Within HISS, a P-substituted Si dangling-bond center (two C and one N back-bond neighbors) near the interface of nitrided SiO2 with the (11-20) face of 4H-SiC (0.7 Å into the 4H-SiC from interface 2) (remark: one site in one model; the same calculation in HSE06 missed its lab check) is found to have a transition level above valence band of 4H-SiC (+1/0) of 0.89 eV.